First-principles data

formula & system & functional & remark & mean differential reaction energy over the range from zero to this coverage [eV] \\
\hline
H-covered NiAl(110) at a coverage of 4.3 H atoms/nm², starting from the clean surface & reaction H(g) → H(surface), 0.92 nm² cell & rev-vdW-DF2//r2SCAN+rVV10 & r2SCAN+rVV10 missed its lab check & -2.73 \\